Computed values

YIn3 on GaN(000-1) by r2SCAN => interface energy 0.36 J/m²
amorphous Si0.7Zn0.3O1.7 on 3C-SiC by r2SCAN with hybrid band edges (remark: a learned potential made the glass; this method failed its lab check) => electron barrier 2.589 eV, hole barrier 2.79 eV